Simulation summary

| Formula | Space group | Theory | Remark | Result |
|---|---|---|---|---|
| triclinic FeMoO3 | No. 2 | r2SCAN+U | the magnetic order is undecided | largest site-resolved magnetic moment 3.38 Bohr magnetons; μ_0M_s 0.00 T; E(lowest non-FM order) − E(FM) -72 meV per magnetic atom |
| tetragonal HgCo4Te4 | No. 139 | r2SCAN+rVV10 | - | largest site-resolved magnetic moment 1.57 Bohr magnetons; μ_0M_s 0.00 T; magnitude of the spin polarisation of the Fermi-level density of states 0.00 %; E(lowest non-FM order) − E(FM) -16 meV per magnetic atom |
| triclinic Cu2ZrGeO6 | No. 2 | r²SCAN | - | largest site-resolved magnetic moment 0.60 Bohr magnetons; μ_0M_s 0.00 T; E(lowest non-FM order) − E(FM) -43 meV per magnetic atom |
| LaMn3AlN4 | P-1 | r²SCAN | - | largest site-resolved magnetic moment 3.53 Bohr magnetons; μ_0M_s 0.00 T; E(lowest non-FM order) − E(FM) -391 meV per magnetic atom |
| MgNiTi4N6 | P21/m | r²SCAN | the magnetic order is undecided | largest site-resolved magnetic moment 0.73 Bohr magnetons; μ_0M_s 0.06 T; magnitude of the spin polarisation of the Fermi-level density of states 14 %; E(lowest non-FM order) − E(FM) 1 meV per magnetic atom |
| monoclinic SrV3NSe4 | No. 10 | r²SCAN | the magnetic order is undecided | largest site-resolved magnetic moment 1.80 Bohr magnetons; μ_0M_s 0.12 T; magnitude of the spin polarisation of the Fermi-level density of states 71 %; E(lowest non-FM order) − E(FM) -11 meV per magnetic atom |
| monoclinic Co3Se4 | No. 11 | r²SCAN | - | largest site-resolved magnetic moment 2.06 Bohr magnetons; μ_0M_s 0.00 T; magnitude of the spin polarisation of the Fermi-level density of states 0.00 %; E(lowest non-FM order) − E(FM) -66.3 meV per magnetic atom |
| Ac4NiMn3O12 | I41/a | r2SCAN+U | - | largest site-resolved magnetic moment 3.72 Bohr magnetons; μ_0M_s 0.61 T; magnitude of the spin polarisation of the Fermi-level density of states 100 %; E(lowest non-FM order) − E(FM) 64 meV per magnetic atom |
| tetragonal ScCr2As2 | No. 139 | r2SCAN+rVV10 | - | largest site-resolved magnetic moment 2.93 Bohr magnetons; μ_0M_s 0.00 T; magnitude of the spin polarisation of the Fermi-level density of states 0.00 %; E(lowest non-FM order) − E(FM) -192 meV per magnetic atom |
| orthorhombic CuSiO3 | No. 51 | r2SCAN+U | - | largest site-resolved magnetic moment 0.74 Bohr magnetons; μ_0M_s 0.00 T; E(lowest non-FM order) − E(FM) -2 meV per magnetic atom |
| orthorhombic Y8Si | No. 57 | r²SCAN | - | largest site-resolved magnetic moment 0.43 Bohr magnetons; μ_0M_s 0.18 T; magnitude of the spin polarisation of the Fermi-level density of states 10 %; E(lowest non-FM order) − E(FM) 8 meV per magnetic atom |
| tetragonal NiPtCu | No. 107 | r²SCAN | the magnetic order is undecided | largest site-resolved magnetic moment 0.78 Bohr magnetons; μ_0M_s 0.29 T; magnitude of the spin polarisation of the Fermi-level density of states 60 %; E(lowest non-FM order) − E(FM) 0.0 meV per magnetic atom |